First-principles data

Q: What does r2SCAN+rVV10 with independent particles and HSE06's gap give for Ca5Li2Si4S8 (P-3m1)?
A: The variation of the optical absorption onset with polarisation is 1.95 eV, the high-frequency dielectric constant ε_∞ in the independent-particle approximation is 5.73, the theoretical maximum solar cell efficiency for a film 500 nm thick is 27.2 % and the abs. coeff. (589 nm) is 2.46 per μm.

Task: estimate the r2SCAN+rVV10 with independent particles and HSE06's gap result for RuTiTe (F-43m) (gap: HSE06, wavelength: 1550, thickness: 500).
Answer: variation of the optical absorption onset with polarisation 0.00 eV, abs. coeff. (1550 nm) 0.00 per μm, theoretical maximum solar cell efficiency for a film 500 nm thick 15.8 % and high-frequency dielectric constant ε_∞ in the independent-particle approximation 16.12